hybrid DFT (HSE06) predicts that a film, in (001) orientation, of Ni4ZnO5 (film thickness ~7 Å, {110}-oriented with respect to the parent cubic axes) (remark: not the ground state) has a largest single-site spin moment (m_max) of 1.702 Bohr magnetons.
hybrid DFT (HSE06) predicts that a neutral Fe-on-Co antisite (next to 2 Co, 2 Fe, 2 Mn and 6 Ni) in MnFe2Co3Ni6 (P2/m) (24-atom cell) has a largest single-site spin moment (m_max) of 3.691 Bohr magnetons.
DFT-PBEsol gives the Zr2VC(10-10) surface (No. 194) (11.1 Å thin film) (remark: doubtful: the cells may differ in a second way, such as a distortion that only some of them made, so their differences needn't come from the stated change) a largest single-site spin moment (m_max) of 1.465 Bohr magnetons.
HISS predicts that the Fe3Co2Ni(11-20) surface (No. 156) (7.3 Å thin film) (remark: not the ground state) has a largest single-site spin moment (m_max) of 3.319 Bohr magnetons.
WC gives the Cu2V2O7(010) surface (No. 43) (5.1 Å thin film) (remark: not the ground state) a largest single-site spin moment (m_max) of 0.505 Bohr magnetons.
vdW-DF2 predicts that BaLa2FeS5 (No. 140) has a largest single-site spin moment (m_max) of 3.095 Bohr magnetons.
DFT (LDA) gives a neutral P-on-Ga antisite (site 2 of 4) in Ga4Al4P5As3 (Pmm2) (32-atom cell) a largest single-site spin moment (m_max) of 0.001 Bohr magnetons.
PBEsol+SOC predicts that Rb3MnH5 (I4/mcm) (remark: not the ground state) has a largest single-site spin moment (m_max) of 4.124 Bohr magnetons and a maximum absolute m_orb over all atomic sites of 0.000 Bohr magnetons.
HISS predicts that GdMnSb2O8 (No. 3) has a largest single-site spin moment (m_max) of 6.903 Bohr magnetons.
DFT-PBEsol gives the MnSe2O5(001) surface (No. 15) (5.1 Å thin film) a largest single-site spin moment (m_max) of 4.177 Bohr magnetons.
DFT-PBEsol predicts that Re substituting for Ta (3-fold site) in hexagonal perovskite Ba5Ta4O15 (site fraction 1/4) (remark: doubtful: differences from other cells or methods may come from unequal k-meshes, smearings or other settings) has a largest single-site spin moment (m_max) of 0.719 Bohr magnetons.
mBEEF predicts that a neutral missing Ag atom (site 2 of 2) in Ag2TlBiCl6 (No. 146) (30 atoms/cell) has a largest single-site spin moment (m_max) of 0.126 Bohr magnetons.
DFT (r2SCAN) gives RbHoS2 (R-3m) (remark: not the ground state) a largest single-site spin moment (m_max) of 3.961 Bohr magnetons.
hybrid DFT (HSE06) gives neutral antisite Si on the Br sublattice in a sheet of Ac2SiBr2 (35 atoms/cell) a largest single-site spin moment (m_max) of 0.072 Bohr magnetons.
HSE03 gives SrNi4O8 (No. 166) a largest single-site spin moment (m_max) of 1.722 Bohr magnetons.
DFT (r2SCAN) predicts that Nb substituting for Y in M-YTaO4 (No. 15) (site fraction 1/4) (remark: doubtful) has a largest single-site spin moment (m_max) of 1.219 Bohr magnetons.
mBEEF predicts that a 2D sheet of CrI3 has a largest single-site spin moment (m_max) of 3.249 Bohr magnetons.
hybrid DFT (HSE06) predicts that the rutile MoO2(101) surface (5.2 Å thin film) has a largest single-site spin moment (m_max) of 0.000 Bohr magnetons.
DFT (r2SCAN) gives the VNbO4(110) surface (No. 12) (3.7 Å thin film) a largest single-site spin moment (m_max) of 1.533 Bohr magnetons.
TASK predicts that Al substituting for Li in LiNbO3-type LiTaO3 (site fraction 1/8) has a largest single-site spin moment (m_max) of 0.304 Bohr magnetons.
DFT-PBEsol predicts that W substituting for Si in ZnSiO3 ilmenite (site fraction 1/8) (remark: doubtful: the result may have an error that comes from the set-up or the analysis) has a largest single-site spin moment (m_max) of 0.993 Bohr magnetons.
PBEsol+U gives M-type GdTaO4 (C2/c) a largest single-site spin moment (m_max) of 6.847 Bohr magnetons.
HISS gives the (100) surface of ZrMoO4 (Cmmm) (13.4 Å film) a largest single-site spin moment (m_max) of 1.252 Bohr magnetons.
DFT (r2SCAN) gives KLiRhF6 (P312) a largest single-site spin moment (m_max) of 0.657 Bohr magnetons.
r2SCAN+rVV10 gives the (010) surface of BaCuCrTe3 (P21/m) (8.4 Å film) a largest single-site spin moment (m_max) of 3.438 Bohr magnetons.
hybrid DFT (HSE06) gives the NaGdSe2(11-20) surface (No. 166) (6.2 Å thin film) a largest single-site spin moment (m_max) of 7.037 Bohr magnetons.
DFT-PBEsol gives the SrMn2F6(10-11) surface (No. 162) (10.5 Å thin film) (remark: doubtful: the result may have an error that comes from the set-up or the analysis) a largest single-site spin moment (m_max) of 4.329 Bohr magnetons.
DFT (LDA) predicts that Na3FeF6 (P21/c) has a largest single-site spin moment (m_max) of 4.285 Bohr magnetons.
hybrid DFT (HSE06) predicts that the Ba3MnN3(0001) surface (No. 176) (5.4 Å thin film) has a largest single-site spin moment (m_max) of 0.883 Bohr magnetons.
HLE16 predicts that CrOF3 (No. 76) has a largest single-site spin moment (m_max) of 1.773 Bohr magnetons.
rMGGAC predicts that Bi substituting for S (site 3 of 3) in CdS (No. 160) (site fraction 1/12) has a largest single-site spin moment (m_max) of 0.377 Bohr magnetons.
hybrid DFT (HSE06) gives Re substituting for Bi in kawazulite (Bi2Te2Se) (site fraction 1/14) (remark: doubtful: the run may have ended in a false, metastable or unconverged electronic or spin state) a largest single-site spin moment (m_max) of 2.025 Bohr magnetons.